Compound & Space group & Method & Result \\
\hline
K2FePu3O12 & C2/m & DFT (r2SCAN) & hole mass (at 15° from [101]) 3.0 m_e; hole mass (along b) 6.7 m_e; hole mass (at 17° from [10−1]) 8.4 m_e \\
Rb$_4$Np$_3$PuS$_8$ & No. 166 & r²SCAN+rVV10 & sizes of spin moments (with spin-orbit coupling, Np) 3.48 μB; sizes of spin moments (with spin-orbit coupling, Pu) 4.61 μB; net spin moment (with spin-orbit coupling) 8.73 μB per formula unit \\
CuBe$_2$GaTe$_4$ & No. 121 & r²SCAN+rVV10 & band centre from the valence band top (filled shells, Te 5s) -11.74 eV; electrons per atom (filled shells, Te 5p) 4.3; band centre from the valence band top (filled shells, Te 5p) -3.30 eV \\
CsH$_3$As$_4$O$_{12}$ & No. 1 & DFT (r2SCAN) & electrons per atom (filled shells, Cs 5p) 6.0; band centre from the valence band top (filled shells, Cs 5p) -4.82 eV; electrons per atom (filled shells, H 1s) 0.3; band centre from the valence band top (filled shells, H 1s) -6.28 eV; electrons per atom (filled shells, As 4s) 0.6; band centre from the valence band top (filled shells, As 4s) -9.47 eV \\
Nb$_{14}$PtSn & No. 65 & DFT (r2SCAN) & shear modulus 48.0 GPa; Young's modulus 132 GPa; Poisson ratio 0.38; density 9.31 g/cm³; hydrostatic bulk modulus 181 GPa; universal anisotropy index 0.23 \\
BaCuF5 & Immm & DFT (r2SCAN) & energy above hull 73 meV/atom; cohesive energy 4.21 eV/atom; density 5.12 g/cm³ \\
C$_{16}$H$_{18}$N$_2$O$_9$ & No. 1 & r²SCAN+SOC & valence spin splitting 0.00 meV; conduction spin splitting 0.00 meV \\
Co$_2$Sb$_3$ & No. 167 & DFT (r2SCAN) & nearest neighbours (Co–Sb) 2.51 Å \\
PbCN$_2$ & No. 62 & r²SCAN+rVV10 shifted to the HSE06 gap & computed onset above band gap 0.45 eV; onset of direct absorption at 10 per μm 3.63 eV; direct absorption at 589 nm 0.00 per μm; efficiency of an ideal solar cell 0.5 μm thick by direct absorption 4.0 % \\
Sc$_3$FeGe$_3$ & No. 12 & DFT (r2SCAN) & electrons per atom (filled shells, Ge 4p) 3.2; band centre from the Fermi level (filled shells, Ge 4p) -3.00 eV \\
SrHgPb & P63mc & DFT (r2SCAN) & electrons per atom (filled shells, Hg 5d) 9.9; band centre from the Fermi level (filled shells, Hg 5d) -7.93 eV; electrons per atom (filled shells, Pb 6s) 1.8; band centre from the Fermi level (filled shells, Pb 6s) -9.08 eV; electrons per atom (filled shells, Pb 6p) 3.8; band centre from the Fermi level (filled shells, Pb 6p) -2.22 eV \\
TlCuTiTe$_3$ & No. 11 & r²SCAN+SOC & valence spin splitting 0.00 meV; valence spin splitting coefficient α 0.00 eV Å; conduction spin splitting 0.00 meV; conduction spin splitting coefficient α 0.00 eV Å \\